Calculated properties

r2SCAN+rVV10 gives the etch step *HfBr2 + HBr(g) → *HfBr2-Br + H (on 1 O), where Br is shared with Hf (HBr splitting its H-Br bond; once the site has reacted with 2 HBr) on bare (001) surface of monoclinic HfO2 (1.06 nm² cell) (remark: the surface is metastable, as it has a lower form) an interatomic Hf-Br distance in the activated complex (bond made by the reaction) of 3.45 Å, a bromine-hydrogen distance in the transition-state geometry, for the bond that breaks of 1.53 Å and a lower bound on the imaginary frequency of the transition state of 91 1/cm.